First-principles data

DFT-PBEsol gives the Hf4CoP(101) surface in No. 124 (8.1 Å film) a density of states within about 0.2 eV of the Fermi level of 0.931 states/eV per atom.
r²SCAN+D3(BJ) gives In7NP3As3 in No. 44 a computed gap between filled and empty levels of 0.158 eV.
DFT-r2SCAN gives the N_S defect (site 4 of 4) in K4PdP2S8 in No. 2 (1 in 16) a net spin moment of the cell of 1 μB and a largest spin moment on one atom of 0.457 μB.
DFT-PBEsol gives MoAl in No. 129 an energy of formation of -0.23 eV per atom.
DFT-PBEsol gives the Ti_Ta defect in Ta3Fe in No. 223 (1 in 24) a density of states within about 0.4 eV of the Fermi level of 0.778 states/eV per atom.
DFT-PBEsol predicts that LiBa2RuO6 in No. 225 (remark: doubtful) has a longitudinal speed of sound in a polycrystal of 5.109 km/s, a transverse speed of sound in a polycrystal of 2.821 km/s and an elastic Debye temperature of 400.9 K.
DFT-HSE06 gives CdZnSeTe in Cm a computed band gap of 0.84 eV.
PET-OMAD-S (machine-learned potential) gives SrYAuSe2S in No. 6 a bulk modulus of 50 GPa.